Compound & Space group & Theory & Remark & Elastic stiffness c44 [GPa] & Poisson's ratio (Voigt–Reuss–Hill average) & Isotropic aggregate V_P [km/s] & Isotropic aggregate V_S [km/s] & Debye characteristic temperature from elastic data [K] \\
\hline
SrPdNi4 & P-6m2, No. 187 & PET-OMat-S (machine-learned potential) & - & 57.86 & 0.295 & 4.801 & 2.587 & 345.4 \\
Fe2ZnSn4 & R-3m, No. 166 & PET-OMat-S (machine-learned potential) & not the ground state & 26.34 & 0.264 & 3.188 & 1.805 & 218.2 \\